Computed values

When a 2D form of tantalum sulfide TaS2 (R-3m, No. 166) (4-layer slab) is calculated with optB88-vdW, the cleavage energy is 0.55 J/m².
We ran GGA-PBE on the (010) facet of platinum silicide Pt2Si (Pnma, No. 62) (7.3 Å thick) (remark: doubtful: it includes the strain energy of another functional's geometry) and found that its surface energy is 1.43 J/m².
When an In2GaP2As(010) slab (Imm2, No. 44) (6.1 Å thick) is calculated with GGA-PBE, the electron affinity is 4.46 eV.
When a neutral Nb-on-Ti antisite (site 1 of 3) in titanium niobium nitride Ti5NbN6 (C2/m, No. 12) (36-atom cell, μ_i = μ_i(pure element)) is calculated with MACE-MPA-0 (machine-learned potential), the defect formation energy is 1.59 eV.
When Cu3TaSe3S (R3m) is calculated with rSCAN (remark: doubtful: it includes the strain energy of another functional's geometry), the energy of formation is -0.64 eV per atom.
We ran PET-MAD-S 1.6 (machine-learned potential) on a NaPF6(001) slab (Fm-3m, No. 225) (7.8 Å thick) and found that its surface energy is 0.15 J/m².
We ran HSE06@PBE on the tantalum niobium oxide TaNbO5 (Pm, No. 6) and found that its calculated widest gap near the Fermi level is 3.747 eV and its calculated gap between filled and empty levels is 3.747 eV.
When a (10-10) slab of gold sulfide AuS (ca. 10 Å thick) is calculated with GGA-PBE, the density of states within about 0.2 eV of the Fermi level is 0.819 states/eV per atom.
We ran GGA-PBE on Al4PAs2Sb (R3m) and found that its volume is 24.4 Å³ per atom.
When a hexagonal CdTe(11-20) slab (9.4 Å thick) is calculated with GGA-PBE, the surface energy is 0.17 J/m².
We ran GGA-PBE on a K dopant on a Rb site in rubidium copper sulfide RbCu4S3 (P4/mmm, No. 123) (1 out of 4) (remark: doubtful) and found that its density of states within about 0.4 eV of the Fermi level is 0.443 states/eV per atom.
We ran GGA-PBEsol on an intermetallic Ag2NiSn(100) slab (P4/nmm, No. 129) (4.2 Å thick) and found that its work function is 4.32 eV.
When a sheet of AlCl3 (under +1% of biaxial strain in its plane) is calculated with GGA-PBEsol, the calculated widest gap near the Fermi level is 5.585 eV and the calculated gap between filled and empty levels is 5.585 eV.
We ran GGA-PBEsol on Ru2Fe4CoNi5 (I4mm) and found that its volume is 11.2 Å³ per atom.
We ran GGA-PBEsol on a B1 SnC(001) slab (9.5 Å thick) and found that its surface energy is 0.82 J/m².
When a 2D form of GeP (C2/m, No. 12) (2-layer slab) is calculated with PBE+D3(BJ), the cleavage energy is 0.55 J/m².